DFT results

the La2Au3Ga4Al(112) surface (P-4m2) (AuGa termination above La2AuGa2Al) was studied in r2SCAN, where its outer atoms move out from slab middle (Ga) equals -0.12 Å and its outer atoms move out from slab middle (Au) equals -0.31 Å.
the Sr3Mg4In4(001) surface (Immm) (Sr termination above 2 Mg) was studied in r2SCAN, where its work function equals 2.60 eV.
Within r2SCAN, a neutral missing Sr atom in Sr3MgGeN4 (Pnna) (8e site (0.11, 0.15, 0.41), under Sr-rich conditions) is found to have a formation energy of 4.85 eV.
Within r2SCAN with HSE06 band edges, interstitial Si in Ga2SiSe (I-42d) (in the growth limit that most favours this defect) is found to have a formation energy with Fermi level at valence band top (charge +3) of 2.38 eV, a formation energy with Fermi level at valence band top (charge +2) of 1.93 eV, a formation energy with Fermi level at valence band top (charge +1) of 2.44 eV, a formation energy with Fermi level at valence band top (charge 0) of 3.16 eV, a formation energy with Fermi level at valence band top (charge -1) of 4.35 eV and a formation energy with Fermi level at valence band top (charge -2) of 5.62 eV.
Within HSE06, the (0001) surface of SrBi2O6 (P63/mcm) (ending in half a plane of Sr over 3 O, from the bulk band edges) is found to have an electron affinity of 3.67 eV.
Within r2SCAN, Ta migration by the interstitial mechanism in SiGe (ordered zinc-blende, charge 0, unpaired electrons: 1) (remark: If the spin changes on the way, to 3 unpaired electrons, the barrier in r2SCAN could be as low as 2.05 eV; If the spin changes on the way, to 3 unpaired electrons, the barrier in HSE06 could be as low as 2.01 eV) is found to have a migration barrier (in all three dimensions) of 2.21 eV.
Al replacing Zn in ordered Hg0.75Zn0.25S (P-43m) was studied in HSE06, where its transition level above valence band (+1/0) equals 1.04 eV and its transition level below conduction band (+1/0) equals 0.00 eV.
Within r2SCAN+rVV10 with HSE06 band edges, a missing Cd atom in ordered Hg0.75Cd0.25S (I-42m) (remark: further charges may be stable) is found to have a zero phonon line (hole capture at charge +3) of 0.52 eV and a relaxation energy (hole capture at charge +3) of 0.97 eV.
Within r2SCAN, the Ag2BeSiSe4(110) surface (I-4) (half a plane of AgBe termination above Se) is found to have a surface energy of 0.54 J/m².
Within r2SCAN, the (101) surface of Ti(AsO4)F (C2/c) (ending in 0.5 F (out of TiAsF) over O, O, TiAsF0.5 (out of TiAsF) and O, from the bulk band edges) is found to have an ionization potential of 9.64 eV.
the MgCd2ZnTe4(001) surface (I-4) (Cd (out of MgCd) termination above 2 Te, from the bulk band edges) was studied in r2SCAN+rVV10, where its electron affinity equals 3.67 eV.
N replacing S in GeS2 (P4_2/nmc) was studied in HSE06, where its transition level above valence band (+1/0) equals 0.91 eV, its transition level below conduction band (+1/0) equals 1.35 eV, its transition level above valence band (0/-1) equals 0.97 eV and its transition level below conduction band (0/-1) equals 1.30 eV.
Within r2SCAN, the GaTi2V2Se8(110) surface (Imm2) (4 Se termination above TiV, from the bulk band edges) is found to have an ionization potential of 5.45 eV.
A (001) slab of Fe2O2(TeO3) (P2_1/c) (O termination above O and Fe, from the bulk band edges) was studied in r2SCAN+U, where its ionization potential equals 7.18 eV.
Within r2SCAN with HSE06 band edges, a missing O atom in celestite (SrSO4) (crystallographic site 8d, x/a = 0.08, y/b = 0.02, z/c = 0.81) is found to have a unpaired electrons (charge +2) of 0.00, a unpaired electrons (charge +1) of 1 and a unpaired electrons (charge 0) of 0.00.
Within r2SCAN, the (01-12) surface of NaSr3SbO6 (R-3c) (ending in half a plane of NaSr over O) is found to have a tensile surface stress averaged over directions of 0.5 N/m.